TiGe2O6 (C222) by rigid-ion Morse (force field) (remark: doubtful: the cell and its end members may not have kept one structure) → ΔE_mix vs. P6222 TiO2 and P6222 GeO2 0.887 meV per atom